Cu4Al4PSe6I in No. 216; r²SCAN+rVV10; magnetic moment 0.0 Bohr magnetons per atom
zirconium iron antimonide (ZrFeSb) in No. 216; DFT (r2SCAN); B0 115 GPa
Ti10Hg7N6 in R3m; DFT (PBEsol); formation energy per atom -1.1 eV per atom
B15C24N13 in P-6; DFT (r2SCAN); G 98 GPa; Young modulus 236 GPa
W3Ni4Pd5 in Pmmm; DFT (r2SCAN); crystallographic density Dx 13.48 g cm⁻³; crystal binding energy relative to isolated atoms 5.27 eV per atom; Fermi-level density of states 0.659 per eV per atom
AcCu2Si2 in I4/mmm; DFT (r2SCAN); G 67 GPa; Young modulus 166 GPa
calcium molybdenum rhenium oxide (Ca3MoRe4O20) in No. 9; DFT (r2SCAN); G 22 GPa; Young modulus 56 GPa
hafnium ruthenium oxide (Hf15RuO32) in No. 1; DFT (r2SCAN); formation energy per atom -3.6 eV per atom
tungsten nitride (W2N) in No. 194, neutral N vacancy (V_N); DFT (r2SCAN); net moment change per monovacancy (ΔM_vac) 0.00 μB
(0001)-oriented Sc2ZrInP2S2 surface in No. 166; DFT (r2SCAN); specific surface energy 0.1 J/m2
CuGe16F31 in No. 1; r²SCAN+D4; magnetic moment 0.0 Bohr magnetons per atom
K4Ba8SbAs3O4 in No. 6; hybrid DFT (HSE06); computed energy gap including spin-orbit interaction 1.07 eV
Ni16Pt16Ge6Si24BAs in No. 1; DFT (r2SCAN); formation energy per atom -0.5 eV per atom
PtTlPb intermetallic in No. 129, (100)-oriented surface; r²SCAN+rVV10; specific surface energy 0.8 J/m2
AgVP2S6 in No. 13; hybrid DFT (HSE06); computed band-gap energy 1.5 eV
HfTi3Ir4 intermetallic in No. 139; DFT (r2SCAN); B0 237 GPa
bismuth gold sulfide (BiAuS2) in No. 152; r²SCAN+rVV10; crystallographic density Dx 8.01 g cm⁻³; E_hull (compound itself excluded from the hull) 55 meV/atom; crystal binding energy relative to isolated atoms 3.38 eV per atom
LiMgCdGaO4 in No. 10; G0W0 with the Bethe-Salpeter equation (from r²SCAN) (remark: estimated for the indirect exciton, with the direct one at 4.43 eV); computed G0W0+BSE optical gap 4.19 eV
potassium molybdenum oxide (K2MoO4) in No. 12, (001)-oriented surface; DFT (r2SCAN); specific surface energy 0.2 J/m2
Cr2(TeO3)3 in No. 176; DFT (r2SCAN); crystallographic density Dx 3.90 g cm⁻³; E_hull (compound itself excluded from the hull) 1 meV/atom; crystal binding energy relative to isolated atoms 4.36 eV per atom
cesium zirconium oxide (Cs2ZrO3) in No. 64; r²SCAN+rVV10; E_hull (compound itself excluded from the hull) 96 meV/atom
nickel platinum oxide (NiPtO3) in No. 14; r²SCAN+U; B0 210 GPa
Cd3Se2S in No. 9; r²SCAN+rVV10; G 15 GPa; Young modulus 41 GPa
lutetium ruthenium silicide (LuRu2Si2) in No. 139; DFT (r2SCAN); average formation energy E_f for a vacancy set 2.96 eV
Ti2Fe3Sb in P-3m1; DFT (PBEsol); B0 206 GPa
lithium magnesium indium oxide (LiMg6InO8) in No. 139; r²SCAN+rVV10; volume 10 Å³/atom
calcium aluminum tin nitride (CaAlSnN3) in No. 160; hybrid DFT (HSE06); formation energy per atom -0.7 eV per atom
calcium platinum arsenide (CaPt2As) in No. 62; r²SCAN+rVV10; volume 18 Å³/atom
Ti2IrGa2 intermetallic in No. 139; DFT (r2SCAN); magnetic moment 0.0 Bohr magnetons per atom
Zr4GeN2 in No. 63; DFT (r2SCAN); surface formation energy of the most favourable termination of the easiest face at the N-rich extreme 1.51 J/m2; WF of the most easily formed facet in its most stable termination at the nitrogen-rich chemical potential limit 3.52 eV
(010)-oriented columbite-type NiV2O6 surface in No. 60; HSE06, as a correction to r²SCAN+U+rVV10; HSE06 ionisation potential (IP) 8.75 eV; HSE06 electron affinity of the most stable surface 5.73 eV
MnGe16MoSi6O48 in No. 1; hybrid DFT (HSE06); computed band-gap energy 1.9 eV